First-principles data

Compound & Space group & Method & Volume [Å3/atom] \\
\hline
ZrEuSi₃O₉ & P-6c2, hexagonal & DFT (r2SCAN) & 13.7 \\